Calculations on K₃CoS₃ (C2/m, No. 12) with DFT-r2SCAN yield a site magnetic moment (max.) of 2.56 μB, a spontaneous magnetization of 0.00 T and a lowest energy among non-FM spin configurations, referenced to FM of -19 meV per magnetic atom.
Calculations on Na₃Fe₂O₆ (C2, No. 5) with DFT-r2SCAN (remark: the magnetic order is undecided) yield a site magnetic moment (max.) of 3.02 μB, a spontaneous magnetization of 0.10 T and a lowest energy among non-FM spin configurations, referenced to FM of -71 meV per magnetic atom.
With DFT-r2SCAN, we obtain for HgReF6 (P4/m) a site magnetic moment (max.) of 1.41 μB, a spontaneous magnetization of 0.00 T and a lowest energy among non-FM spin configurations, referenced to FM of -54 meV per magnetic atom.
With DFT-r2SCAN, we obtain for Li5Mn2N4 (P-42m) a site magnetic moment (max.) of 3.86 μB and a spontaneous magnetization of 0.00 T.
Calculations on Fe5Ir3 (Im-3m) with DFT-r2SCAN yield a site magnetic moment (max.) of 3.26 μB, a spontaneous magnetization of 2.03 T, a modulus of the electron spin polarization P(EF) of 43 % and a lowest energy among non-FM spin configurations, referenced to FM of 59 meV per magnetic atom.
With r2SCAN+U, we obtain for CrWF6 (R3) (remark: the magnetic order is undecided) a site magnetic moment (max.) of 2.45 μB, a spontaneous magnetization of 0.62 T and a lowest energy among non-FM spin configurations, referenced to FM of 0.0 meV per magnetic atom.
With r2SCAN+U, we obtain for Cr₃VO₆ (R3, No. 146) a site magnetic moment (max.) of 2.41 μB, a spontaneous magnetization of 0.12 T and a lowest energy among non-FM spin configurations, referenced to FM of -31 meV per magnetic atom.
With r2SCAN+rVV10, we obtain for ReF₄ (Cmce, No. 64) a site magnetic moment (max.) of 1.32 μB, a spontaneous magnetization of 0.00 T and a lowest energy among non-FM spin configurations, referenced to FM of -62.1 meV per magnetic atom.
Calculations on TlFe₃(SO₄)₂(OH)₆ (R3̄m, No. 166) with DFT-r2SCAN (remark: the magnetic order is undecided) yield a site magnetic moment (max.) of 3.95 μB, a spontaneous magnetization of 0.21 T and a lowest energy among non-FM spin configurations, referenced to FM of -97 meV per magnetic atom.
With r2SCAN+U+rVV10, we obtain for Tl₃CrBr₄Cl (C2/c, No. 15) (remark: the magnetic order is undecided) a site magnetic moment (max.) of 3.51 μB, a spontaneous magnetization of 0.17 T and a lowest energy among non-FM spin configurations, referenced to FM of 0.0 meV per magnetic atom.
With DFT-r2SCAN, we obtain for Co₄Ge₂P₇S₃ (P1, No. 1) a site magnetic moment (max.) of 0.20 μB, a spontaneous magnetization of 0.00 T and a lowest energy among non-FM spin configurations, referenced to FM of -3 meV per magnetic atom.
Calculations on V₂F₇ (P2/c, No. 13) with r2SCAN+D4 yield a site magnetic moment (max.) of 1.51 μB, a spontaneous magnetization of 0.00 T and a lowest energy among non-FM spin configurations, referenced to FM of -4 meV per magnetic atom.
With r2SCAN+U, we obtain for RaFeO₃ (C2/c, No. 15) a site magnetic moment (max.) of 3.22 μB, a spontaneous magnetization of 0.00 T and a lowest energy among non-FM spin configurations, referenced to FM of -93.2 meV per magnetic atom.
Calculations on FeVO₃(OH) (Pmn2₁, No. 31) with r2SCAN+U yield a site magnetic moment (max.) of 3.85 μB, a spontaneous magnetization of 0.00 T and a lowest energy among non-FM spin configurations, referenced to FM of -95 meV per magnetic atom.
With DFT-r2SCAN, we obtain for Mn₂NbVO₆ (R3, No. 146) a site magnetic moment (max.) of 4.05 μB and a spontaneous magnetization of 0.00 T.
With DFT-r2SCAN, we obtain for CuCrO(AsO4) (C2/c) a site magnetic moment (max.) of 2.40 μB, a spontaneous magnetization of 0.26 T and a lowest energy among non-FM spin configurations, referenced to FM of -35.8 meV per magnetic atom.
With DFT-r2SCAN, we obtain for NbTc2Ga (Fm-3m) (remark: the magnetic order is undecided) a site magnetic moment (max.) of 0.41 μB, a spontaneous magnetization of 0.16 T, a modulus of the electron spin polarization P(EF) of 7 % and a lowest energy among non-FM spin configurations, referenced to FM of 4 meV per magnetic atom.
Calculations on Ba₂CeSbO₆ (C2/m, No. 12) with DFT-r2SCAN (remark: the magnetic order is undecided) yield a site magnetic moment (max.) of 0.92 μB, a spontaneous magnetization of 0.07 T and a lowest energy among non-FM spin configurations, referenced to FM of 0.0 meV per magnetic atom.
With DFT-r2SCAN, we obtain for NpIrPtGaSi (Cmme) a site magnetic moment (max.) of 3.60 μB, a spontaneous magnetization of 0.00 T, a modulus of the electron spin polarization P(EF) of 0.0 % and a lowest energy among non-FM spin configurations, referenced to FM of -22 meV per magnetic atom.
Calculations on GdAl₃(BO₃)₄ (R32, No. 155) with DFT-PBE yield a site magnetic moment (max.) of 6.83 μB, a spontaneous magnetization of 0.44 T and a lowest energy among non-FM spin configurations, referenced to FM of 0.0 meV per magnetic atom.
Calculations on Rb₄ScCr₂F₁₂ (Imma, No. 74) with r2SCAN+U yield a site magnetic moment (max.) of 3.10 μB, a spontaneous magnetization of 0.00 T and a lowest energy among non-FM spin configurations, referenced to FM of -5 meV per magnetic atom.
With DFT-HSE06, we obtain for MnCr₄VS₈ (P2/m, No. 10) a site magnetic moment (max.) of 4.38 μB and a spontaneous magnetization of 0.00 T.
Calculations on LaMnSn₂ (P4/nmm, No. 129) with DFT-r2SCAN yield a site magnetic moment (max.) of 4.10 μB, a spontaneous magnetization of 0.00 T, a modulus of the electron spin polarization P(EF) of 0.0 % and a lowest energy among non-FM spin configurations, referenced to FM of -111 meV per magnetic atom.
Calculations on Cr2TiNbO8 (Imm2) with r2SCAN+U (remark: the magnetic order is undecided) yield a site magnetic moment (max.) of 2.27 μB, a spontaneous magnetization of 0.47 T and a lowest energy among non-FM spin configurations, referenced to FM of 3 meV per magnetic atom.
Calculations on Sr₂BiFeO₆ (C2/m, No. 12) with DFT-r2SCAN yield a site magnetic moment (max.) of 3.77 μB, a spontaneous magnetization of 0.00 T and a lowest energy among non-FM spin configurations, referenced to FM of -142 meV per magnetic atom.
With r2SCAN+U, we obtain for Mn₃(BO₃)₂ (C2/m, No. 12) a site magnetic moment (max.) of 4.28 μB, a spontaneous magnetization of 0.00 T and a lowest energy among non-FM spin configurations, referenced to FM of -20 meV per magnetic atom.
With r2SCAN+U, we obtain for Mn₃GeO₅ (P3̄1m, No. 162) a site magnetic moment (max.) of 4.22 μB, a spontaneous magnetization of 0.00 T and a lowest energy among non-FM spin configurations, referenced to FM of -52.1 meV per magnetic atom.
Calculations on Sc2WO5 (C2/c) with r2SCAN+U yield a site magnetic moment (max.) of 0.93 μB, a spontaneous magnetization of 0.24 T and a lowest energy among non-FM spin configurations, referenced to FM of 1 meV per magnetic atom.
Measurements on TlCrS2 (phase not stated) find a saturation moment per atom of 0.497 μB (powder, 3 K). Calculations on TlCrS₂ (R3̄m, No. 166) with DFT-r2SCAN yield a site magnetic moment (max.) of 2.83 μB, a spontaneous magnetization of 0.42 T, a modulus of the electron spin polarization P(EF) of 88 % and a lowest energy among non-FM spin configurations, referenced to FM of 2 meV per magnetic atom.
Calculations on TlMnCrF₆ (F4̄3m, No. 216) with DFT-PBE yield a site magnetic moment (max.) of 4.16 μB, a spontaneous magnetization of 0.68 T and a lowest energy among non-FM spin configurations, referenced to FM of 13 meV per magnetic atom.
With r2SCAN+rVV10, we obtain for PaUO₅ (Ima2, No. 46) a site magnetic moment (max.) of 0.90 μB, a spontaneous magnetization of 0.00 T and a lowest energy among non-FM spin configurations, referenced to FM of -3 meV per magnetic atom.
With DFT-PBE, we obtain for Cs2BaVI6 (P31c) a site magnetic moment (max.) of 2.63 μB, a spontaneous magnetization of 0.07 T and a lowest energy among non-FM spin configurations, referenced to FM of 0.0 meV per magnetic atom.